Simulation summary

## Zr4Mg in C2/m
PET-OMat-S (machine-learned potential) results
GH: 24.66 GPa
Young's modulus (Voigt–Reuss–Hill average): 65.88 GPa
ν_VRH: 0.336
speed of sound (longitudinal, polycrystalline): 4.211 km s⁻¹
S-wave velocity of the polycrystalline material: 2.094 km s⁻¹
elastic Debye temperature θD: 246.1 K

## Cd6Zn2Se5Te3 in P3m1
Stillinger-Weber (force field) results
GH: 24.86 GPa
Young's modulus (Voigt–Reuss–Hill average): 64.15 GPa
c11: 85.24 GPa
c12: 34.74 GPa
c13: 31.92 GPa
c33: 90.91 GPa

## cubic diamond (carbon)
PBEsol results
GH: 527.5 GPa
Young's modulus (Voigt–Reuss–Hill average): 1139 GPa
c11: 1071 GPa
c12: 141.2 GPa
c44: 573.9 GPa
experiment: shear modulus = 535 GPa (diamond, isotropic average), Young's modulus = 1200 GPa (diamond, approximate value), C11 = 1076 GPa (diamond, 300 K), C12 = 125 GPa (cubic, single crystal), C44 = 575.8 GPa (diamond, single crystal, 298 K)

## La2Pd4Al3Si in P-4m2
SevenNet-0 (machine-learned potential) results
GH: 14.88 GPa
Young's modulus (Voigt–Reuss–Hill average): 42.48 GPa
c11: 120.9 GPa
c12: 72.71 GPa
c13: 91.84 GPa
c33: 124.1 GPa

## NaClF6 in R-3, no. 148
PET-MAD-S 1.6+D3(BJ) (machine-learned potential) results
GH: 7.68 GPa
Young's modulus (Voigt–Reuss–Hill average): 20.98 GPa
c11: 28.68 GPa
c12: 19.53 GPa
c13: 21.89 GPa
c33: 68.30 GPa

## Ag7In in Fmmm, no. 69
PET-OMAD-S (machine-learned potential) results
GH: 34.18 GPa
Young's modulus (Voigt–Reuss–Hill average): 92.55 GPa
ν_VRH: 0.354
speed of sound (longitudinal, polycrystalline): 3.789 km s⁻¹
S-wave velocity of the polycrystalline material: 1.801 km s⁻¹
elastic Debye temperature θD: 234.0 K

## CoBi2O6 in P-31m
SevenNet-l3i5 (machine-learned potential) results
GH: 28.01 GPa
Young's modulus (Voigt–Reuss–Hill average): 76.06 GPa
c11: 173.7 GPa
c12: 99.33 GPa
c13: 54.43 GPa
c33: 96.91 GPa

## Co2PtPdNi4 in Pmm2
EAM (force field) results
GH: 62.42 GPa
Young's modulus (Voigt–Reuss–Hill average): 168.5 GPa
ν_VRH: 0.350
speed of sound (longitudinal, polycrystalline): 4.857 km s⁻¹
S-wave velocity of the polycrystalline material: 2.334 km s⁻¹
elastic Debye temperature θD: 342.7 K

## NaFeHfTe4 in Cm, no. 8
SevenNet-0 (machine-learned potential) results
GH: 9.36 GPa
Young's modulus (Voigt–Reuss–Hill average): 25.07 GPa
ν_VRH: 0.339
speed of sound (longitudinal, polycrystalline): 2.433 km s⁻¹
S-wave velocity of the polycrystalline material: 1.200 km s⁻¹
elastic Debye temperature θD: 132.1 K

## MnNi2Al3 in P4/mmm
PET-OMat-S (machine-learned potential) results
GH: 73.51 GPa
Young's modulus (Voigt–Reuss–Hill average): 190.2 GPa
c11: 233.5 GPa
c12: 104.3 GPa
c13: 133.9 GPa
c33: 176.1 GPa

## KLaTe4 in P4/nbm, no. 125
PBEsol results
GH: 15.37 GPa
Young's modulus (Voigt–Reuss–Hill average): 38.61 GPa
c11: 54.06 GPa
c12: 30.84 GPa
c13: 12.89 GPa

## BaLa2CuS5 in I4/mcm, no. 140
PET-OMat-S (machine-learned potential) results
GH: 26.42 GPa
Young's modulus (Voigt–Reuss–Hill average): 68.79 GPa
c11: 90.86 GPa
c12: 47.11 GPa
c13: 37.72 GPa
c33: 94.07 GPa

## Y2Zr6SO in Fm-3m, no. 225
SevenNet-0 (machine-learned potential) results
GH: 19.71 GPa
Young's modulus (Voigt–Reuss–Hill average): 55.60 GPa
c11: 220.3 GPa
c12: 45.36 GPa
c44: 1.97 GPa
ν_VRH: 0.411

## Y3LuC3 in Cc
SevenNet-l3i5 (machine-learned potential) results
GH: 33.52 GPa
Young's modulus (Voigt–Reuss–Hill average): 90.81 GPa
ν_VRH: 0.355
speed of sound (longitudinal, polycrystalline): 4.705 km s⁻¹
S-wave velocity of the polycrystalline material: 2.233 km s⁻¹
elastic Debye temperature θD: 291.7 K

## CdPbAs2 in I-42d, no. 122
PET-MAD-S 1.6 (machine-learned potential) results
GH: 19.51 GPa
Young's modulus (Voigt–Reuss–Hill average): 51.76 GPa
c11: 65.09 GPa
c12: 42.01 GPa
c13: 41.74 GPa
c33: 66.15 GPa

## SnClI in Pnma, no. 62
LDA results
GH: 13.20 GPa
Young's modulus (Voigt–Reuss–Hill average): 32.93 GPa
ν_VRH: 0.247